PBE0-D3(BJ)//ωB97X-D3(BJ) gives gaseous Cr(CO)2⁻ (quartet, anion of: dicarbonylchromium) (remark: the doublet is spin-contaminated, so the true gap may differ much; a ground state's spin is unsure) an electronic energy difference E(doublet) − E(quartet) of 0.35 eV.